First-principles data

1. Al<sub>2</sub>O<sub>3</sub> on (001) germanium, O atom (bonded to 3 Al at 1.70 to 1.87 Å; 2.5 Å from the defect's centre; 3.1 Å into the amorphous Al2O3 from the interface) at an O vacancy (charge 0; 3.5 Å into the amorphous Al2O3 from the interface) in a stack: HSE06 ΔSCF (remark: atoms' shifts narrowly missed their lab check; one small model of the interface) O 1s core-level shift with respect to the mean binding energy in the interior of a-Al<sub>2</sub>O<sub>3</sub> without the defect -0.65 eV
2. zincblende CdTe, pair made of P substituting for Te and the Cd vacancy, charge -2, C3v symmetry, local vibrational mode: the 2nd highest of 2: DFT-r2SCAN (remark: may lie within the host's longitudinal optical band) harmonic vibrational frequency 164 1/cm, harmonic mode frequency ω (64-site supercell, Brillouin zone sampled at one point) 164 1/cm
3. clean Si-Co-Si trilayer-terminated CoSi<sub>2</sub>(111), W atom (bonded to O and 4 Cl, and to Si and Co of the surface) of intact adsorbed WOCl4, areal coverage of 0.91 per square nanometer: RPBE ΔSCF on r2SCAN+rVV10 geometries (remark: its lab check passed, but had no case like this; partly dissociated, with a bond stretched by over 18%; its calibration, in a metal, may not carry over; at best metastable, as a reacted form is lower; less sure for a transition metal in a compound) binding energy of the W 4f7/2 photoemission line (zero at the Fermi level, calibrated using one measured line) 32.32 eV
4. a Si dangling bond (backed by three N) with Sb in place of the Si near the interface of Si3N4 on the polar faces of GaN, 5.1 Å into the amorphous Si3N4 from interface 2, the N face, (000-1), of GaN against Si3N4: DFT-HSE06 (remark: one site in one model) net spin moment, q = +2 0.00 μB, distance from the Sb atom to its nearest bonded neighbor, N, in the +2 charge state 1.983 Å, Q(Sb) from IAO analysis, charge state +2 1.24 e
5. 4H-SiC, pair made of B substituting for C and Cl substituting for C, 4H polytype, charge -1, spin 1/2, on the hexagonal site of C and the quasi-cubic site of C, about C1 symmetry, nucleus: C with 4 Si at 1.84 to 1.90 Å, 1.84 Å from the atom with the most spin: DFT-HSE06 isotropic HFCC for ¹³C 35.5 MHz, axial component b of the carbon-13 hyperfine tensor (A∥ = a + 2b) 2.25 MHz, ∫(ρ↑ − ρ↓) dV over the atom's Voronoi cell 0.034 electrons, s-orbital spin population in the atom's PAW sphere 0.005 electrons, p-orbital spin population in the atom's PAW sphere 0.007 electrons
6. bare Ge(100), with buckled dimers (p(2×2)), N atom (in C6H18N3Sn; bonded to 2 C and Sn, and to Ge of the surface; one of 2 alike) of the adsorbed product of the step Sn(NMe2)4 → Sn(NMe2)3* + NMe2*, coverage 0.78 per nm²: r2SCAN ΔSCF on r2SCAN+rVV10 geometries (remark: not checked against measurements; the product may have lower forms) ΔBE(N 1s) relative to N bound to 2 C and Sn in TDMASn vapor 0.65 eV, N 1s core-level shift in the initial-state approximation, referenced to N bonded to 2 C and Sn in gaseous tetrakis(dimethylamino)tin 2.89 eV, final-state component of the N 1s XPS shift relative to N with 2 C and Sn neighbors in gaseous tetrakis(dimethylamido)tin -2.24 eV
7. slab model of the tetragonal ZrO<sub>2</sub> (101) surface (P42/nmc, free-standing, 6 cation layers), indexed on a 3.6 × 3.6 × 5.2 Å cell, bare, doped with 1 N for O and 1 F for O per 45 Å² cell, dopants in the second cation layer: r2SCAN+rVV10 (remark: not checked against measurements) average number of cations coordinated to F 3, ⟨d<sub>bond</sub>⟩ of F 2.240 Å, average atoms-in-molecules (AIM) charge on fluorine -0.82 e, average number of cations coordinated to N 4, ⟨d<sub>bond</sub>⟩ of N 2.110 Å, average atoms-in-molecules (AIM) charge on nitrogen -1.66 e
8. Y<sub>2</sub>Si<sub>2</sub>O<sub>7</sub> in non-crystalline form, reaction Si-O + NH3 → Si-NH2 + H-O of one molecule with one Si-O bond, at one 1.61 Å bond of the attacked SiO4 unit, selected for low transition-state energy, the leaving O bound to 1 Si and 2 Y at 120° and 130° from the bond: r2SCAN+rVV10 (remark: barely checked against measurements; a learned potential made the glass; other bonds change too; probably about 0.2 eV too low, to judge by coupled cluster on molecules; the search is unsure in glasses with a metal; the attacked bond doesn't fully break; a higher saddle may lie on the way) transition-state energy relative to the gas-phase molecule and pristine glass 0.65 eV
9. the aqueous cleavage of the Si-Si bond of SiH(SiH3)2-SiH3 (a cluster model of silicon) by water, no further explicit waters, etchant at 1 mol/L, direct path with no adduct: ωB97M-V/SMD//B3LYP-D4 (remark: this method missed its lab check; the change with temperature is unreliable) Gibbs free energy barrier at 80 °C (largest rise from the reactants or any preceding minimum) 185.4 kJ mol⁻¹, base-10 logarithm of the per-bond Eyring rate (s⁻¹) in neat water at 80 °C -14.6, Gibbs free energy barrier at 160 °C (largest rise from the reactants or any preceding minimum) 192.6 kJ mol⁻¹, base-10 logarithm of the per-bond Eyring rate (s⁻¹) in neat water at 160 °C -10.3
10. one W interstitial in hydrogenated amorphous silicon carbide, a-SiC:H, at 42% H, charge: 0, configurational average over supercells: DFT-r2SCAN (remark: the glass is a bond-switching model) total magnetisation at the starting point of the migration path 0.0 μB, W nearest-neighbor distance before migration 1.69 Å, host strain energy at the start of the migration path 6.81 eV
11. O-site N near the a-SiO<sub>2</sub>/a-InGaZnO<sub>4</sub> interface, at a depth of 3.0 Å in amorphous InGaZnO<sub>4</sub> from interface 1: DFT-HSE06 (remark: one site in one model; a metastable level; the glass itself may hold the carrier; includes a wider rearrangement of the stack; its depth differs with its charge; this method missed its lab check) +1/0 CTL referenced to the VBM of amorphous InGaZnO<sub>4</sub> 2.53 eV
12. the aqueous cleavage of the Sn-O bond of Sn(OH)3-OSn(OH)3 (a cluster model of SnO2) by F⁻, 3 further explicit waters, etchant at 1 mol/L, a path on which the metal first binds the new group: PBE0-D3(BJ)/SMD//B3LYP-D4 (remark: this method missed its lab check; the metal has fewer neighbors than in many solids, so may react far more easily than its film; the metal may hold too few waters; ωB97M-V's barriers on metals are below measured ones; forms with a further bridge, which can be much lower, were left out) Gibbs free energy barrier at 25 °C (largest rise from the reactants or any preceding minimum) 43.1 kJ mol⁻¹, common logarithm of the transition-state theory (TST) rate per bond per second in 1 molar etchant at 25 °C 5.2
13. Ir(CH<sub>2</sub>CHCH)* dissociation to Ir* + CH<sub>2</sub>CHCH* on the Al/Ir-terminated (110) surface of IrAl with a precoverage of 5.9 Al(CH<sub>3</sub>) per nm², 1.02 nm² of surface per periodic cell: rev-vdW-DF2 (remark: this method puts whole depositions too far uphill; the layer rearranges into a higher form than its reference, and a lower one may exist; an adsorbed state may be short-lived) reaction energy for separately adsorbed reactants and products 0.95 eV
14. Mo3Si (Pm-3n), Bi on Si's site, rich limits set by the pure elements or spontaneous vacancies, ignoring other compounds: optB86b-vdW on r2SCAN geometries (remark: not checked against measurements) heat of solution of bulk bismuth at the Mo-rich limit 2.41 eV, heat of solution of bulk bismuth at the Si-rich limit 3.63 eV
15. Si(100)-(2×1), with one H on each dimer atom, etch step (*Si)2(*SiH)Si• + BCl3(g) → (*Si)2(*SiH)SiCl + BCl2(g) (the dangling bond taking Cl from BCl3), 1.18 nm² cell: HSE06-D3(BJ)//r2SCAN+rVV10 with a ωB97M-V cluster correction (remark: not checked against measurements) adsorption energy ΔE<sub>ads</sub> of the unreacted species (more negative = more strongly bound) -0.45 eV, relative energy of the separated products (separated reactants = 0) 0.87 eV, reaction energy from separated reactants to adsorbed products 0.63 eV, desorption energy of the gas-phase product 0.24 eV
16. OsSi (osmium silicide) (Pm-3m, #221), isolated [100] wire in vacuum, 0.94 nm in diameter,, modeled as a periodic Os<sub>8</sub>Si<sub>8</sub> cell of 16 atoms: DFT-r2SCAN (remark: not checked against measurements; magnetic here, unlike the bulk, perhaps spuriously) E − E<sub>bulk</sub> per atom at 0 K 0.830 eV/atom, energy relative to bulk, normalised to the nominal surface area (T = 0 K) 2.45 J/m^2
17. anatase TiO<sub>2</sub>:Ta (I41/amd) with Ta_Ti on 3.12% of Ti sites, 9.1×10²⁰ cm⁻³, neutral dopants arranged periodically, fixed undoped r2SCAN cell, without spin-orbit interaction: DFT-r2SCAN (remark: not checked against measurements) band velocity renormalization v/v<sub>undoped</sub> at the Fermi surface (corrected for Brillouin-zone folding) 1, spectral weight of the unfolded band at the Fermi surface 99 %, site-projected band weight on Ta (Fermi surface) 1.0 %, wavefunction weight of the undoped band on the replaced atom at k<sub>F</sub> 3.0 %
18. CH3 adsorbed on Al-terminated θ-CuAl2(001) precovered with 1.1 iPr-amd per nm², 1.83 nm² cell, iPr-amd: N,N'-diisopropylacetamidinate: RPBE//rev-vdW-DF2 (remark: the same calculation in rev-vdW-DF2 missed its lab check on clean surfaces; the clean surface's cell may differ in width) adsorption energy penalty vs. the clean surface (positive = weaker binding) 0.00 eV
19. H interstitial in amorphous In-Hf-Zn-O (In:Hf:Zn = 3:1:2), total charge -1, hydroxyl with metal–O distances 2.16 Å (In), 2.21 Å (Zn), 2.26 Å (In), H lying 2.31 Å from the nearest other O: DFT-r2SCAN (remark: a learned potential made the glass; this method's wavenumbers just missed their lab check) harmonic ν(O-H) 3659 1/cm, O–H bond length 0.971 Å, q<sub>Bader</sub>(H) 0.58 e
20. Mo(110)-(2×1)-O (θ = 1/2, 3-fold hollow sites), C atom (in C3H8N; bonded to 3 H and N) of reacted Zr(NEtMe)4 (split into C9H24N3Zr (on Mo and O) and C3H8N (on Mo)), areal coverage of 0.55 per square nanometer: PBEsol ΔSCF on r2SCAN+rVV10 geometries (remark: not checked against measurements; other products may be lower) core-level C 1s binding-energy shift (relative to C bonded to 3 H and N in gaseous Zr(NEtMe)4, a mean over 4 such atoms, after adding the adsorbate-free surface's work function) -0.65 eV
21. amorphous indium gallium zinc oxide with an atomic ratio of In:Ga:Zn = 5:1:6, In atom (neighbours O at 2.00, 2.04, 2.06 and 2.18 Å; nearest metal In at 3.30 Å; 2.56 Å from the defect) at interstitial H (charge +1; as a hydroxyl; nearest metals Zn at 2.4 Å, Zn at 2.4 Å, In at 2.6 Å, Ga at 2.7 Å and In at 2.9 Å): r2SCAN ΔSCF (remark: not checked against measurements; a learned potential made the glass; without the cell's charged background, about 0.2 eV higher per unit of positive charge) In 3d core-level shift (CLS) from the mean In binding energy in the pristine film 0.46 eV
22. Ru (P6<sub>3</sub>/mmc, #194), W_Ru-C_i pair, cell with 96 lattice sites, defect–defect distance 3.60 Å, 2 bridging host atoms, C 6-fold coordinated to Ru: DFT-r2SCAN closest C-Ru contact 1.99 Å
23. α-Ga<sub>2</sub>O<sub>3</sub> in space group R-3c with Ce on 1.56% of its Ga sites, N(Ce) = 6.5×10²⁰ cm⁻³, neutral dopants arranged periodically, fixed undoped r2SCAN cell, without spin-orbit interaction: TASK on r2SCAN geometries (remark: the same calculation in HSE06 missed its lab check; dopant states pin the Fermi level, so the carrier count is an estimate) Fermi level with the valence band maximum set to zero 4.926 eV
24. Au (Fm-3m), cleavage on the (110) plane, cut between atomic planes 1.46 Å apart: PBEsol on rescaled r2SCAN geometries (remark: not checked against measurements) ideal work of separation to form two surfaces relaxed with (1×1) periodicity 2.47 J/m^2, unrelaxed work of separation (both surfaces combined) 2.61 J/m^2, critical stress σ<sub>c</sub> for rigid cleavage, estimated at the r²SCAN peak-stress opening 16.4 GPa
25. Al<sub>2</sub>O<sub>3</sub>/In<sub>0.5</sub>Ga<sub>0.5</sub>As(110) with Ga_As near the interface, 9.1 Å deep in In<sub>0.5</sub>Ga<sub>0.5</sub>As, measured from interface 2 (lower (110) face of In<sub>0.5</sub>Ga<sub>0.5</sub>As against Al<sub>2</sub>O<sub>3</sub>), 2 Ga + 2 In neighbours: DFT-HSE06 (remark: one site in one model; this method missed its lab check) thermodynamic charge transition level ε(0/-1) referenced to the In<sub>0.5</sub>Ga<sub>0.5</sub>As valence band maximum 0.44 eV, energy from the 0/-1 defect transition level up to the In<sub>0.5</sub>Ga<sub>0.5</sub>As CBM 0.08 eV, 0/-1 CTL referenced to the VBM of amorphous Al<sub>2</sub>O<sub>3</sub> 3.81 eV, energy from the 0/-1 transition level up to the amorphous Al<sub>2</sub>O<sub>3</sub> CBM 1.63 eV, thermodynamic charge transition level ε(-1/-2) referenced to the In<sub>0.5</sub>Ga<sub>0.5</sub>As valence band maximum 0.52 eV, energy from the -1/-2 defect transition level up to the In<sub>0.5</sub>Ga<sub>0.5</sub>As CBM 0.00 eV
26. amorphous GeSe, reaction Ge-Ge + H2S → Ge-SH + H-Ge of one molecule with one Ge-Ge bond, mean over 3 typical bonds: PBE0-D3(BJ) on r2SCAN+rVV10 geometries (remark: barely checked against measurements; a learned potential made the glass; probably about 0.2 eV too low, to judge by coupled cluster on molecules; many such bonds gave no path; at some sites the attacked bond doesn't fully break; at some sites it includes a lasting rearrangement of the glass) transition-state energy relative to the gas-phase molecule and pristine glass 1.60 eV
27. clean Al(100) surface, recoil ejection of Al from the surface, out-of-plane outward kick to Al, recoil energy 12.36 eV, surface bonds 12 Al-Al, 2.03 Å below the highest atom, 1.27 nm² cell, T 0 K, one MD run: r2SCAN molecular dynamics perpendicular kinetic energy E<sub>⊥</sub> of Al at 51.96 fs 4.48 eV, perpendicular kinetic energy E<sub>⊥</sub> of Al at 60.12 fs 3.94 eV, perpendicular kinetic energy E<sub>⊥</sub> of Al at 70.64 fs 3.33 eV, perpendicular kinetic energy E<sub>⊥</sub> of Al at 80.14 fs 2.87 eV, perpendicular kinetic energy E<sub>⊥</sub> of Al at 92.55 fs 2.37 eV, perpendicular kinetic energy E<sub>⊥</sub> of Al at 106.24 fs 1.94 eV
28. single W atom adsorbed at the B step edge (triangular microfacet) of Re(0001): DFT-PBEsol (remark: the same calculation in r2SCAN+rVV10 missed its lab check on barriers) migration barrier on the upper terrace, by hopping 0.399 eV, migration barrier along the step bottom, by hopping 0.454 eV, step-down diffusion barrier via the hopping mechanism, relative to the upper-edge site 1.688 eV, ES barrier for descent by hopping, E<sub>saddle</sub>(step) − E<sub>saddle</sub>(terrace) 1.322 eV, step-descent barrier by exchange, from the upper step edge 0.855 eV, ES barrier for descent by exchange, E<sub>saddle</sub>(step) − E<sub>saddle</sub>(terrace) 0.489 eV
29. hydroxylated α-Al2O3(1-102), with 4.1 terminal OH and 4.1 bridging OH per nm², after adsorbing 3.3 HCl per nm², removal of one surface atom as AlCl3(g), simulation cell with a 1.22 nm² cross-section parallel to the surface: RPBE//r2SCAN+rVV10 (remark: not checked against measurements; an upper bound; the starting surface has a lower form) lowest removal energy found among the sites, with any ligands supplied by the surface 3.75 eV
30. intermetallic Ni<sub>2</sub>Al<sub>3</sub> (P-3m1, #164), Cu diffusion via vacancies, substituting for Al, as a complex with a vacant Al site: DFT-r2SCAN (remark: not checked against measurements; the host rearranges differently round the pair and the lone vacancy; in the lowest pair an atom of Ni has filled the Al vacancy and left its own site empty) vacancy–solute binding energy, positive for attraction 0.11 eV
31. wurtzite AlN with In on 12.5% of the cation sites and La on 12.5% of the cation sites, stress-free, one quasi-random Al36In6La6N48 cell, lowest unconstrained path found for polarization reversal in 48 formula units: DFT (LDA) (remark: not checked against measurements) polarization reversal barrier 54.9 meV per formula unit
32. wurtzite AlN, pair made of C substituting for N and Ca substituting for Al, charge -1, spin 1/2, about C3v symmetry, nucleus: C with 3 Al at 1.92 Å and 1 Ca at 2.25 Å, part of the defect and with the most spin: DFT-HSE06 isotropic HFCC for ¹³C 41.5 MHz, axial component b of the carbon-13 hyperfine tensor (A∥ = a + 2b) 62.9 MHz, ∫(ρ↑ − ρ↓) dV over the atom's Voronoi cell 0.710 electrons, s-orbital spin population in the atom's PAW sphere 0.018 electrons, p-orbital spin population in the atom's PAW sphere 0.353 electrons